DFT results

When Na_Ru in a-Ru$_{50}$Zr$_{50}$ (site average) is calculated with r²SCAN (remark: not checked against measurements; a learned potential made the glass; sites were chosen for an easy hop of the host's atom), the defect-pair binding energy with a neighbouring V_Ru (positive: attractive, negative: repulsive) is 0.33 eV.